First-principles data

| formula | case | theory | Mayer bond order (MBO) of the additional H–B bond linking the reactants | sum of Hirshfeld charges on the atoms of the first reactant [e] |
|---|---|---|---|---|
| entrance-channel complex of the gas-phase HfH2F2 + BH3 → HfH3F + BH2F exchange reaction | spin-zero state | ωB97X-D3(BJ) | 0.69 | 0.14 |